Computed values

Within TASK, H interstitial near the amorphous HfO₂/amorphous SiO₂ interface (z = 2.5 Å into a-SiO₂ (z = 0 at interface 2), nearest bonded atoms 1 O at q = +1 and 1 Si at q = -1) (remark: one site in one model; includes a wider rearrangement of the stack; the H stays a proton, with its electrons on the stack's own atoms; not converged with the cell's size; the same calculation in HSE06 missed its lab check) is found to have an effective correlation energy U (charge 0) of -3.09 eV.
Within HSE06, interstitial O in loosely packed, low-density amorphous InGaZnO₄ (4.75 g/cm³) (at a site where it rests at charge 0 as a peroxide ion, with O bonded to Ga at 1.86 Å, and O bonded to Zn at 1.97 Å, In at 2.14 Å) (remark: a learned potential made the glass; not checked against measurements, and a related check on crystals missed; a single hole may be bound too weakly; one site in one model) is found to have an effective correlation energy U of -0.73 eV.
hydrogen at an interstitial site near the interface of nitrided SiO₂ with the polar basal faces of 4H-SiC (4.9 Å into the 4H-SiC from interface 1, the Si face, (0001), of 4H-SiC against nitrided SiO2, bonded to 1 C + 1 Si at charge +1, bonded to 4 Si at charge -1) was studied in HISS (remark: one site in one model; its depth differs with its charge; the same calculation in HSE06 missed its lab check), where its effective correlation energy U (charge 0) equals -1.27 eV.
oxygen interstitial defect in amorphous In-Ga-Zn oxide of metal composition In:Ga:Zn = 1:3:6 (local structure when q = 0: peroxide unit, O–Ga/O–Zn = 1.88/2.04 Å for one O and 1.99/2.00 Å for the other) was studied in HISS (remark: a learned potential made the glass; not checked against measurements, and a related check on crystals missed; a single hole may be bound too weakly; one site in one model; a lower form of another sort isn't counted), where its effective correlation energy U equals -1.52 eV.
Within HSE06, interstitial O in amorphous In-Ga-Zn oxide (In:Ga:Zn = 2:1:3) (at a site where it rests at charge 0 as a peroxide ion, with O bonded to In at 2.09 Å, In at 2.19 Å, and O bonded to In at 2.20 Å, Zn at 2.24 Å) (remark: a learned potential made the glass; not checked against measurements, and a related check on crystals missed; a single hole may be bound too weakly; one site in one model) is found to have an effective correlation energy U of -0.32 eV.
Within r2SCAN, H_i near the Al₂O₃/GaN(0001) interface (in a-Al₂O₃, 0.6 Å from interface 1 with the Ga face (0001) of GaN, relaxed with 1 O bond(s) at charge +1 and 1 Al bond(s) at charge -1) (remark: one site in one model; its depth differs with its charge; the same calculation in HSE06 missed its lab check) is found to have an effective correlation energy U (charge 0) of -3.48 eV.
N on O's site in amorphous In-Ga-Zn oxide (In:Ga:Zn = 3:1:1) (at an O site originally bonded to In at 2.12 Å, In at 2.24 Å, In at 2.34 Å, In at 2.37 Å) was studied in HSE06 (remark: a learned potential made the glass; not checked against measurements, and a related check on crystals missed; a single hole may be bound too weakly; one site in one model; includes a lasting rearrangement of the glass), where its effective correlation energy U equals -0.77 eV.
a peroxide O-O bond arising from self-trapping of holes (net charge +2) in amorphous In-Ga-Zn-O with [In]:[Ga]:[Zn] = 2:1:1 (residing within a few Å of an O atom with states at the top of the valence band, original first shell: Ga at 1.94 Å, Zn at 1.95 Å, In at 2.06 Å) was studied in HSE06 (relaxed in HSE06) (remark: a learned potential made the glass; not checked against measurements, and a related check on crystals missed; one site in one model), where its effective correlation energy U equals -0.82 eV.
Within r2SCAN, an O vacancy near the interface of amorphous Al2O3 on amorphous InGaZnO4 (2.4 Å into the amorphous InGaZnO4 from interface 1, at a site bonded to 2 Ga + 1 Zn) (remark: one site in one model; a nearby site is lower; a lower state of another sort isn't counted; not converged with the cell's size; a lower structure may be missing; the same calculation in HSE06 missed its lab check) is found to have an effective correlation energy U (charge +1) of -0.57 eV.
Within r2SCAN, substitutional N on the O site in amorphous In-Ga-O (In:Ga = 1:5) (O site originally coordinated by two Ga at 1.87 and 1.89 Å and one In at 2.13 Å) (remark: a learned potential made the glass; not checked against measurements, and a related check on crystals missed; a single hole may be bound too weakly; one site in one model) is found to have an effective correlation energy U of 0.08 eV.
Within HISS, an interstitial O₂ in amorphous InGaZnO_x (In:Ga:Zn = 1:2:1) (site: beside a void, form at q = 0: triplet O₂, metal bonds: none on either O) (remark: a learned potential made the glass; not checked against measurements, and a related check on crystals missed; one site in one model) is found to have an effective correlation energy U of 0.43 eV.
an As vacancy near where Al₂O₃ meets the cation-terminated (001) face of In₀.₅Ga₀.₅As (7.9 Å deep in In₀.₅Ga₀.₅As from its bottom cation-terminated (001) interface with Al₂O₃ (interface 2), site with 2 Ga and 2 In nearest neighbors) was studied in HISS (remark: one site in one model; the defect moves or rebonds away from this site; includes a wider rearrangement of the stack; not converged with the cell's size; the same calculation in HSE06 missed its lab check), where its effective correlation energy U (charge -2) equals -0.21 eV.
an O vacancy near the interface of SiO2 on Si(110) (5.5 Å into the amorphous SiO2 from interface 2, at a site bonded to 2 Si) was studied in TASK (remark: one site in one model; not converged with the cell's size; the same calculation in HSE06 missed its lab check), where its effective correlation energy U (charge +1) equals -1.22 eV.